rMS-RPBEl predicts that Mo on the Nb site (Mo_Nb) (7-fold site) in Nb5Se4 (I4/m) (1/15 substitution) has a density of electronic states g(E) within roughly 0.4 eV on either side of the Fermi level of 0.564 states/eV per atom.
vdW-DF-C09 predicts that CoMoP2 (P63/mmc) has a density of electronic states g(E) within roughly 0.4 eV on either side of the Fermi level of 0.410 states/eV per atom.